According to rev-vdW-DF2, the bond-breaking step that turns adsorbed RuCl2(CO)2 into adsorbed RuCl(CO)2 plus chlorine adatom on Al/Ru-terminated RuAl(110) has a Ru–Cl distance in the transition state, breaking bond of 3.10 Å, an imaginary frequency of the transition state (magnitude, rigid slab) of 55 1/cm, a net QTAIM charge on the adsorbate in the transition state of -2.46 e and a zero-point energy correction to the forward activation energy of -0.01 eV. At the rev-vdW-DF2 level, RuCl4* → RuCl3* + Cl* on Ru(0001) precovered with 13.8 Al/nm² (slab area 1.02 × 10⁻¹⁴ cm² per cell) (remark: further bonds break past the saddle) shows a Ru–Cl distance in the transition state, breaking bond of 2.76 Å, an imaginary frequency of the transition state (magnitude, rigid slab) of 172 1/cm and a zero-point energy correction to the forward activation energy of -0.03 eV.